{"formula": "Nd2Zn5Pb", "sg": "Cmcm", "xc": "DFT-r2SCAN", "Vzz at the Pb nucleus [×10²¹ V/m²]": -15.2, "Pb quadrupolar asymmetry parameter ηQ": 0.42}
{"formula": "LaNiC2", "sg": "Amm2", "xc": "DFT-r2SCAN", "R(450 nm) [%]": 37, "R(550 nm) [%]": 36, "R(633 nm) [%]": 38, "R(650 nm) [%]": 40}
{"formula": "Y3Ti3O8Se2", "sg": "P21/m", "xc": "r2SCAN+U", "average electron effective mass [m0]": 1.90}
{"formula": "V2PdN", "sg": "Pmmn", "xc": "DFT-r2SCAN", "N(EF) [per eV per atom]": 0.79}
{"formula": "Cs3WH7", "sg": "Fmm2", "xc": "DFT-r2SCAN", "electron effective mass along the c axis [m0]": 1.0, "electron effective mass along the b axis [m0]": 1.1, "me* along a [m0]": 1.4}
{"formula": "Sc2ZrCu", "sg": "P4/mmm", "xc": "DFT-r2SCAN", "hyperbolic bandwidth [eV]": 0.00, "mean interband ε″ (800–2500 nm)": 36}
{"formula": "Sr3Pd3Al", "sg": "C2/m", "xc": "DFT-r2SCAN", "distance between the nearest palladium and aluminum atoms [Å]": 2.56, "shortest Pd–Pd bond length [Å]": 2.76, "distance between the nearest strontium and palladium atoms [Å]": 3.08}
{"formula": "Y8C3OSe3", "sg": "R-3m", "xc": "DFT-r2SCAN", "yttrium 4d occupation number per atom": 1.8, "barycentre of the filled part of the Y 4d band referenced to the Fermi energy [eV]": -2.85, "carbon 2p occupation number per atom": 3.4, "barycentre of the filled part of the C 2p band referenced to the Fermi energy [eV]": -2.18, "oxygen 2p occupation number per atom": 5.0, "barycentre of the filled part of the O 2p band referenced to the Fermi energy [eV]": -5.47}
{"formula": "YAg5", "sg": "F-43m", "xc": "DFT-r2SCAN", "optical dielectric constant (real part, 633 nm)": -11, "imaginary part of the dielectric function at 633 nm": 15}
{"formula": "Rb2Na(O2)4", "sg": "C2/m", "xc": "DFT-r2SCAN", "shortest O–O bond length [Å]": 1.28, "distance between the nearest sodium and oxygen atoms [Å]": 2.39, "distance between the nearest rubidium and oxygen atoms [Å]": 2.92}
{"formula": "Rb2Ag2PuSe4", "sg": "C2/m", "xc": "r2SCAN+rVV10", "rubidium 4p occupation number per atom": 6.0, "centre of gravity of the occupied Rb 4p states with respect to the top of the valence band [eV]": -11.02, "silver 4d occupation number per atom": 9.8, "centre of gravity of the occupied Ag 4d states with respect to the top of the valence band [eV]": -3.76, "plutonium 6d occupation number per atom": 2.4, "plutonium 5f occupation number per atom": 5.1}
{"formula": "Sr2ScPaO6", "sg": "P21/c", "xc": "DFT-r2SCAN", "mean atomic volume [A^3/atom]": 14.6}
{"formula": "Au7Zn2Ga2", "sg": "Imm2", "xc": "DFT-r2SCAN", "400–700 nm absorption cross section per volume of a sphere in water in the small-particle limit [μm²/μm³]": 17, "700–1350 nm absorption cross section per volume of a sphere in water in the small-particle limit [μm²/μm³]": 2.5}
{"formula": "Ni2RhPtGe2", "sg": "P4mm", "xc": "DFT-r2SCAN", "mean atomic volume [A^3/atom]": 13.2}
{"formula": "SrLaY2S4", "sg": "P2/m", "xc": "DFT-r2SCAN", "Sr 4d partial density of states at the Fermi level per eV per Sr atom": 0.31, "La 5d partial density of states at the Fermi level per eV per La atom": 0.82, "La 4f partial density of states at the Fermi level per eV per La atom": 0.21, "Y 4d partial density of states at the Fermi level per eV per Y atom": 0.75, "S 3p partial density of states at the Fermi level per eV per S atom": 0.062}
{"formula": "MnGe2Te2F2", "sg": "P-4m2", "xc": "DFT-HSE06", "computed VBM–CBM gap [eV]": 0.67}
{"formula": "CaNiCu2", "sg": "R3m", "xc": "DFT-r2SCAN", "distance between the nearest nickel and copper atoms [Å]": 2.37, "shortest Cu–Cu bond length [Å]": 2.40, "distance between the nearest calcium and nickel atoms [Å]": 2.73}
{"formula": "Ca2Ag3AuAl4", "sg": "P-4m2", "xc": "DFT-r2SCAN", "G [GPa]": 24.8, "elastic modulus [GPa]": 66.8, "Poisson coefficient": 0.35, "ρ_calc [g/cm³]": 5.72, "bulk modulus −V(∂P/∂V) [GPa]": 72.1, "universal elastic anisotropy (AU)": 0.48}
{"formula": "La2Os2Ge2C", "sg": "C2/m", "xc": "DFT-r2SCAN", "R(450 nm) [%]": 42, "R(550 nm) [%]": 43, "R(633 nm) [%]": 44, "R(650 nm) [%]": 44}
{"formula": "AlTa6C3S6", "sg": "C2/m", "xc": "DFT-r2SCAN", "imaginary dielectric function ε2 (interband only) at 0.5 eV": 34, "imaginary dielectric function ε2 (interband only) at 0.75 eV": 24, "imaginary dielectric function ε2 (interband only) at 1 eV": 15, "imaginary dielectric function ε2 (interband only) at 1.25 eV": 9.3, "imaginary dielectric function ε2 (interband only) at 1.5 eV": 5.3, "imaginary dielectric function ε2 (interband only) at 2 eV": 5.8}
{"formula": "Nb2AuAl", "sg": "I4/mmm", "xc": "DFT-r2SCAN", "imaginary dielectric function ε2 (interband only) at 3 eV": 19, "imaginary dielectric function ε2 (interband only) at 5 eV": 8.0}
{"formula": "PbNi2F6", "sg": "P-31m", "xc": "r2SCAN+U", "average electron effective mass [m0]": 6.50}
{"formula": "TiV5C6", "sg": "C2/m", "xc": "DFT-r2SCAN", "unscreened plasma frequency [eV]": 4.71, "vF,rms [×10⁵ m/s]": 3.86, "ρ0 × λ [×10⁻¹⁶ Ω m²]": 9.01, "minimum unscreened plasma frequency [eV]": 4.16, "Drude plasma energy (maximum over directions) [eV]": 5.04, "product of bulk resistivity and mean free path (ρ0λ) along the optimal axis [×10⁻¹⁶ Ω m²]": 7.86}
{"formula": "NaLiSnF6", "sg": "P-31c", "xc": "DFT-r2SCAN", "computed min. direct gap [eV]": 6.51, "computed band gap with SOC [eV]": 6.45}